Computed values

AuPt2Hf (space group P4/mmm, tetragonal) was studied in MACE-MPA-0 (machine-learned potential), where its formation energy from the elements equals -0.79 eV atom⁻¹.